Simulation summary

CsNaPdH2 [I4mm], (001) in-plane biaxial strain of +1.5%, no out-of-plane cell relaxation by GGA-PBEsol → energy relative to the unstrained cell 1.208 meV/atom, mean in-plane stress, positive in tension 0.581 GPa
GaTaO4 [Cmmm], uniaxial strain ε = +1% along [100] by r2SCAN meta-GGA → lattice constant a 6.550 Å, lattice constant b 6.672 Å, lattice constant c 3.027 Å, density 7.899 g/cm³, mean distance to the nearest neighbour 1.989 Å, shortest distance from Ta to its first shell of neighbours 1.987 Å
ZrCoNiZn [F-43m] by optB88-vdW (remark: without LO-TO splitting) → highest zone-center phonon 221 cm⁻¹
Hg3MgS4 [P-43m] by GGA-PBEsol → lowest optical phonon at the zone centre (negative if imaginary) 22.41 cm⁻¹